## AlRuVTi (F-43m, cubic)
r2SCAN results
E_f: -0.56 eV atom⁻¹

## Ti2NiZn (P4mm)
r2SCAN results
lightness in the CIE L*a*b* color space: 81
a* (CIELAB colour): -5
b* coordinate in CIELAB colour space: 5
chroma C*: 7

## Ir2Rh5Mn (I4/mmm, tetragonal)
r2SCAN results
ratio of absorption cross-section to particle volume for a small sphere suspended in water at wavelengths of 400 to 700 nm: 7.5 μm²/μm³
ratio of absorption cross-section to particle volume for a small sphere suspended in water at wavelengths of 700 to 1350 nm: 1.8 μm²/μm³

## Pd4Y2P3 (I-4m2, tetragonal)
r2SCAN results
reflectance at 450 nm: 44 %
reflectance at 550 nm: 46 %
reflectance at 633 nm: 47 %
reflectance at 650 nm: 49 %

## CoAs2Te2O10 (P-1, triclinic)
HSE06 results
magnitude of the largest Co magnetic moment within atomic spheres: 2.61 μB

## TaAu3 (P-6m2)
r2SCAN results
reflectance at 450 nm: 54 %
reflectance at 550 nm: 67 %
reflectance at 633 nm: 70 %
reflectance at 650 nm: 70 %

## Ni2La8C (C2/m, monoclinic)
r2SCAN results
C44: 12.1 GPa
C55: 17.3 GPa
C66: 12.4 GPa
C15: -8.0 GPa
C25: -4.9 GPa
C35: -1.0 GPa

## Zn5Pt6Si (Immm, orthorhombic)
r2SCAN results
plasma energy ħω_p: 6.44 eV
Fermi-surface rms average of vF: 11.2 ×10⁵ m/s
bulk resistivity × electron mean free path: 13.8 ×10⁻¹⁶ Ω m²
min. plasma freq.: 5.29 eV
largest principal plasma frequency: 7.74 eV
electrical resistivity times electron mean free path (ρ·λ) for transport along the best axis: 9.41 ×10⁻¹⁶ Ω m²

## C20H22AuF6N2O6Sb (P-1, triclinic)
r2SCAN+rVV10 results
avg. Bader charge (F): -0.73 e

## Cr4MnCdS8 (F-43m, cubic)
r2SCAN results
number of electrons in occupied 4d states per Cd atom: 10
barycentre of the filled part of the Cd 4d band referenced to the valence band edge Ev: -8.35 eV
number of electrons in occupied 3d states per Mn atom: 5.3
barycentre of the filled part of the Mn 3d band referenced to the valence band edge Ev: -2.61 eV
number of electrons in occupied 3d states per Cr atom: 4.7
barycentre of the filled part of the Cr 3d band referenced to the valence band edge Ev: -2.19 eV

## PuH2Cl6 (C2/c, monoclinic)
r2SCAN+rVV10 results
magnetic moment at the Pu site: 3.80 μB

## FeTiHf2 (Imm2, orthorhombic)
r2SCAN results
main component Vzz of the EFG tensor at Ti: 3.31 ×10²¹ V/m²
electric field gradient asymmetry η at the titanium nucleus: 0.28
Ti quadrupolar coupling constant CQ (absolute value): 19.8 MHz
highest nuclear quadrupole resonance frequency of titanium: 4.20 MHz
main component Vzz of the EFG tensor at Fe: 1.85 ×10²¹ V/m²
electric field gradient asymmetry η at the iron nucleus: 0.49

## CdAsP (I212121)
r2SCAN+SOC results
spin-splitting energy ΔE (VB): 19 meV
conduction band spin-splitting energy: 0.00 meV
spin-splitting coefficient α for conduction electrons: 0.05 eV Å

## NiYO3 (R-3c, rhombohedral)
r2SCAN+U results
avg. Bader charge (Y): 2.25 e
avg. Bader charge (Ni): 1.44 e
avg. Bader charge (O): -1.23 e

## CoTbSi3 (I4mm, tetragonal)
r2SCAN results
real dielectric function ε1(633 nm): 1.7
imaginary dielectric function ε2(633 nm): 28

## ZnF2 (P4_2/nmc, tetragonal)
r2SCAN results
m*_DOS (electrons): 0.44 m_0
effective density of states in the conduction band at 300 K: 7.3e+18 cm^-3
splitting between the lowest and second-lowest conduction bands: 4.19 eV
hole effective mass: 2.6 m_0
density of states effective mass of holes: 7.2 m_0
effective density of states in the valence band at 300 K: 4.9e+20 cm^-3